CuAl2 (copper dialuminide) (space group I4/mcm, no. 140), copper-site vacancy by PBEsol + transition-state theory with r2SCAN vibrations (remark: the same calculation in r2SCAN missed its lab check on diffusion in compounds) => log10 of the defect's own diffusion coefficient in cm²/s at 300 °C (in the basal plane) -13.6
the gas-phase ion-pair formation e⁻ + ZnCl(NEtMe) → Zn(NEtMe)⁺ + Cl⁻ + e⁻ by ωB97M-V//ωB97X-D3(BJ) (remark: not checked against measurements) => thermochemical threshold energy at 0 K 8.25 eV